gas-phase protolysis Ru(C2H5)Cp(CO)2 + H2O2 → Ru(OOH)Cp(CO)2 + C2H6; ωB97X-D3(BJ); Ru-O distance (new bond in the first product): 2.02 Å; Ru-O Mayer bond order (new bond in the first product): 0.81; Hirshfeld charge on the Ru in the first product: 0.37 e; H-C distance (new bond in the second product): 1.10 Å; H-C Mayer bond order (new bond in the second product): 0.98
tetragonal HfO2 (P42/nmc) with cation sites 6.25% occupied by Sn and O sites 1.56% vacant, uncompensated, stress-free, one quasi-random Hf30Sn2O63 cell; r²SCAN (remark: the same calculation in r2SCAN+rVV10 missed its lab check; the tetragonal cell is distorted, and is tetragonal only on average); energy relative to the polar Pca21 phase: 49.5 meV per formula unit
rutile-structured TiO2 with 1 barium substituted for titanium and 2 interstitially incorporated hydrogen per 16 formula units, lowest arrangement found, stress-free, space group P1, the ideal rutile cell's axes a ≤ b; LDA (remark: the same calculation in r2SCAN+rVV10 missed its lab check; the rutile cell is partly reconstructed; the rutile cell can't hold a distortion that may lower it; the cell is polar, so this may be a frozen ferroelectric's response; undoped rutile TiO2 comes out much too soft); soft-mode frequency along a: 25 cm-1; soft-mode frequency along b: 25 cm-1; soft-mode frequency along c: 185 cm-1; soft-mode share of the ionic permittivity along a: 0.35; soft-mode share of the ionic permittivity along b: 0.29; soft-mode share of the ionic permittivity along c: 0.23
O vacancy with one extra N atom near the interface between (001)-oriented bixbyite In2O3 and an amorphous Al2O3 overlayer, 4.7 Å into the bixbyite In2O3 from interface 1; HSE06 (remark: one site in one model); net spin moment (charge state +3): 2 μB; length of the N atom's shortest bond, to O (charge state +3): 1.248 Å; intrinsic atomic orbital (IAO) charge of the N atom (charge state +3): -0.12 e; largest Hirshfeld spin of one atom, on N (charge state +3): 1.07 μB